First-principles data

Task: estimate the DFT-HSE06 result for Cd on Al's site in α-Al2O3 (R-3c) (charge 0, spin 1/2, about C1 symmetry, nucleus: O with 3 Al at 1.83 to 1.95 Å and 1 Cd at 2.23 Å, 2.67 Å from the atom with the most spin).
Answer: ¹⁷O A_iso -7.24 MHz, axial component of the ¹⁷O hyperfine tensor, (A∥ − A_iso)/2 -11.4 MHz, ¹⁷O quadrupolar coupling constant CQ 2.43 MHz, asymmetry parameter of the electric-field-gradient (EFG) tensor 0.47, net spin within the atom's Voronoi cell 0.063 electrons and PAW-sphere s spin population of the atom 0.001 electrons

Task: estimate the BEEF-vdW on rev-vdW-DF2 geometries result for an ordered monolayer of the phosphonic acid C11H26NO3P (R-PO(OH)2 → RPO3H* + ½ H2, R = 11-aminoundecyl) on unmodified copper (100) (areal density 5.26 nm⁻², 2-molecule supercell) (remark: this kind of calculation missed its lab check; such changes were mostly too negative; a proton has passed between the heads, so the equation gives their average form).
Answer: work-function modification Δϕ due to the coating -0.79 eV

Q: What does r2SCAN+rVV10 give for the ligand transfer O* + TaF5 → O-TaF4* + F*, which hands F to a top In atom (originally bonded to 5 O) on adsorbate-free In2O3(111) (bixbyite) (simulation cell with a 1.78 nm² cross-section parallel to the surface)?
A: The ZPVE correction to the activation barrier from the adsorbed state is -0.01 eV, the ZPE correction to the transition-state energy (vs. separated reactants) is 0.01 eV and the zero-point correction to the adsorption energy before reaction is 0.02 eV.

Q: What does harmonic transition-state theory on RPBE//rev-vdW-DF2 give for the reaction Si3H8* → SiH3SiH2* + SiH3* on Si-terminated TaSi2(10-12) precovered with 15.7 F per nm² (1.53 nm² cell) (remark: the surface itself rearranges; the layer rearranges into a lower form than its reference; an adsorbed state may be short-lived; it may split as it lands; the layer has a lower arrangement that the search missed; counts from the reactant's rearranged layer; the search may have missed a lower arrangement of the layer; may include a further rebuilding of the surface; no saddle, and the path may rise further; the reactant is unbound in this method, so this means little)?
A: The log10 of the forward rate coefficient in s⁻¹ at 200 °C is -8.9, the log10 of the forward rate coefficient in s⁻¹ at 300 °C is -4.8 and the log10 of the forward rate coefficient in s⁻¹ at 400 °C is -1.9.